Calculated properties

Calculations on fcc Ni (uniaxial strain ∥ [111]: +0.75%) with r2SCAN+SOC yield a calculated E$_{g}$ of 0.00 eV. As measured, unstrained Ni (Fm-3m) has a band gap of 0 eV (a metal, no gap). Calculations on Be4CdSnS6 (space group P2/m) with optB86b-vdW yield a calculated E$_{g}$ of 0.00 eV. With DD-r2SCANH, we obtain for SrTlO6I (space group P312) (-3% uniaxial strain along [1-100], other dimensions held) a calculated E$_{g}$ of 4.81 eV. Calculations on tetragonal CsAgC$_{2}$ (space group P4$_{2}$/mmc, #131) with DFT (r2SCAN) yield a calculated E$_{g}$ of 2.66 eV.